HSE12 run on Sn2CdS2Se in P3m1 finished: electron effective mass = 0.25 mₑ
PET-OMat-S (machine-learned potential) run on Ge₅Si₃Ta₂ in R3m finished: volume per atom = 22.8 Å3/atom
PBEsol run on Cs₂F₄Zn in I4/mmm finished: compression modulus = 36 GPa
PBEsol run on CsRb3Mg4Bi4 in I4mm finished: compression modulus = 19 GPa
MACE-MPA-0+D3(BJ) (machine-learned potential) run on Ba₂MgO₆Te in Fm-3m finished: lowest optical phonon frequency at Γ (imaginary shown as negative) = 119.8 cm-1
PET-OMat-S (machine-learned potential) run on GeLaNiZn in R3m finished: lowest optical phonon frequency at Γ (imaginary shown as negative) = 98.00 cm-1
WC run on Bi₂F₈Zn in C2/m (remark: doubtful) finished: reciprocal of the direction-averaged inverse hole effective mass = 1.706 mₑ
PBEsol run on Cd3Mg2SeTe4 in R3m finished: formation enthalpy = -0.58 eV atom⁻¹
HISS run on Co₂FeRuSc₂Zr₂ in I4mm finished: compression modulus = 156 GPa
PBEsol run on Al₄AsGaSb₄ in R3m finished: lowest optical phonon frequency at Γ (imaginary shown as negative) = 36.09 cm-1
PBEsol+SOC run on Cr₂NOSc₄Zr₂ in I4/mmm finished: N(E) within ~0.2 eV of E_F = 0.913 states/eV per atom, largest atomic spin magnetic moment = 3.027 μ_B, maximum absolute m_orb over all atomic sites = 0.037 μ_B
PBEsol+D3 run on Br₂ClF₄INa₄ in Amm2 finished: calculated E_g^dir = 1.827 eV
r2SCAN-L run on Nb₃W₂ in I4/mmm finished: N(E) within ~0.2 eV of E_F = 0.875 states/eV per atom
EAM (force field) run on AlCo₂Cu in I4/mmm (remark: without LO-TO splitting) finished: maximum zone-center phonon frequency (no LO-TO splitting) = 321 cm-1
PBEsol run on Pb4CdS5 in I4/m finished: C13 = 19.69 GPa, C33 = 137.8 GPa, C44 = 17.25 GPa, Poisson's ratio (Hill) = 0.299, isotropic aggregate V_P = 3.619 km/s, aggregate shear-wave velocity V_S = 1.938 km/s
PBEsol+DMFT run on AsRuTa in F-43m finished: maximum long-time d-shell magnetic moment in the paramagnetic phase = 0.039 μ_B, largest instantaneous d-shell moment m_inst = 1.451 μ_B
r2SCAN+rVV10 run on Cl₃FPt₂Te₂ in P1 finished: volume per atom = 23.1 Å3/atom
r2SCAN run on lithium thioindate in R3m finished: lowest optical phonon frequency at Γ (imaginary shown as negative) = 60.25 cm-1, κ_l,avg (300 K) = 12.07 W/mK, basal-plane (⊥ c) lattice thermal conductivity at T = 300 K = 15.82 W/mK, direction-averaged lattice contribution to the thermal conductivity at 300 K with every element isotopically pure = 12.22 W/mK; vs expt.: LiInS2 (Pna21): thermal conductivity 0.076 W/(cm K)
PBEsol run on Mg₂N₂Zr in P-3m1, -2% uniaxial strain along [0001] (remark: without LO-TO splitting) finished: maximum zone-center phonon frequency (no LO-TO splitting) = 484 cm-1
r2SCAN run on Lu₂Mg₂Zr in I4/mmm finished: lowest optical phonon frequency at Γ (imaginary shown as negative) = 70.55 cm-1
PBEsol run on NiAg5 in Cmmm, +1.5% biaxial strain in the (001) plane (remark: without LO-TO splitting) finished: maximum zone-center phonon frequency (no LO-TO splitting) = 195 cm-1
HISS run on Co₃Si in P6₃/mmc, +1.2% uniaxial strain along [0001] finished: calculated electronic band gap = 0.00 eV; vs expt.: unstrained Co3Si (phase not stated): band gap 0 eV (metallic, no gap)
PET-MAD-S 1.6 (machine-learned potential) run on BaNa₄Sb₂ in R-3m finished: compression modulus = 23 GPa
RPA@r2SCAN run on AlPdSn in F-43m finished: formation enthalpy = -0.53 eV atom⁻¹